First-principles data

When a substitutional vanadium impurity at the Ir site (site 2 of 2) in TaIr (Pmma) (8.33% V-doped) is calculated with BEEF-vdW, the density of states within about 0.4 eV of the Fermi energy is 0.769 states/eV per atom.
When a substitutional vanadium impurity at the S site in MgSO4 (magnesium sulphate) (I-4) (substituted fraction x = 1/4) is calculated with r2SCAN, the lattice parameter a is 5.349 Å, the unit-cell edge length c is 7.874 Å, the average distance from the dopant site to its 4 nearest neighbors is 1.704 Å and the relative change in volume per atom is 10.54 %.
We ran AM05 on Ir4P3N5 (P1) (remark: doubtful) and found that its average electron effective mass is 1.71 m₀.
We ran TM on a (001)-oriented surface of Pt2Cu (Cmcm) (9.7 Å thick film) and found that its density of states within about 0.2 eV of the Fermi energy is 1.026 states/eV per atom.